{"formula": "tetragonal LaTi₂PdIr", "sg": "#107", "xc": "GGA-PBEsol", "min. optical phonon freq. at Γ (imag. as negative) [cm^-1]": 95.23}
{"formula": "Ag3BiS4", "sg": "I-42m", "xc": "HSE", "remark": "doubtful", "calculated electronic band gap [eV]": 0.2}